Tl4HClBr2 (No. 10)
functional: PET-OMAD-S (machine-learned potential)
modulus of rigidity (Hill average): 5.36 GPa
aggregate Young's modulus Y (VRH): 14.68 GPa
ν_VRH: 0.370
longitudinal wave speed cL in a polycrystal: 1.918 km/s
isotropic aggregate VS: 0.872 km/s
Debye characteristic temperature from elastic data: 94.35 K

Co8MoNb2Ta (No. 156)
functional: MACE-MPA-0 (machine-learned potential)
modulus of rigidity (Hill average): 75.81 GPa
aggregate Young's modulus Y (VRH): 203.7 GPa
second-order elastic constant C11: 332.2 GPa
second-order elastic constant C12: 166.6 GPa
second-order elastic constant C13: 159.1 GPa
second-order elastic constant C33: 315.5 GPa

OsCrNb4B4 (No. 83)
functional: PET-OMat-S (machine-learned potential)
modulus of rigidity (Hill average): 152.5 GPa
aggregate Young's modulus Y (VRH): 383.2 GPa
second-order elastic constant C11: 465.2 GPa
second-order elastic constant C12: 145.5 GPa
second-order elastic constant C13: 197.8 GPa
second-order elastic constant C33: 351.4 GPa

BiSnMg8Ba4As6 (No. 121)
functional: PET-OMat-S (machine-learned potential)
modulus of rigidity (Hill average): 12.66 GPa
aggregate Young's modulus Y (VRH): 34.26 GPa
second-order elastic constant C11: 52.73 GPa
second-order elastic constant C12: 36.28 GPa
second-order elastic constant C13: 30.06 GPa
second-order elastic constant C33: 52.34 GPa

NbVN (P4/nmm)
functional: MACE-MPA-0 (machine-learned potential)
modulus of rigidity (Hill average): 103.6 GPa
aggregate Young's modulus Y (VRH): 274.7 GPa
second-order elastic constant C11: 391.7 GPa
second-order elastic constant C12: 228.9 GPa
second-order elastic constant C13: 149.0 GPa
second-order elastic constant C33: 520.3 GPa

Ni3W (No. 59)
functional: PET-OMat-S (machine-learned potential)
modulus of rigidity (Hill average): 102.5 GPa
aggregate Young's modulus Y (VRH): 269.9 GPa
ν_VRH: 0.316
longitudinal wave speed cL in a polycrystal: 5.498 km/s
isotropic aggregate VS: 2.850 km/s
Debye characteristic temperature from elastic data: 416.7 K

Bi2NiTi6 (No. 189)
functional: PET-OMat-S (machine-learned potential)
modulus of rigidity (Hill average): 44.51 GPa
aggregate Young's modulus Y (VRH): 116.9 GPa
second-order elastic constant C11: 165.1 GPa
second-order elastic constant C12: 84.04 GPa
second-order elastic constant C13: 79.93 GPa
second-order elastic constant C33: 128.3 GPa

NiNb7 (No. 139)
functional: MACE-MPA-0 (machine-learned potential)
modulus of rigidity (Hill average): 36.71 GPa
aggregate Young's modulus Y (VRH): 103.4 GPa
second-order elastic constant C11: 240.8 GPa
second-order elastic constant C12: 178.6 GPa
second-order elastic constant C13: 144.1 GPa
second-order elastic constant C33: 272.9 GPa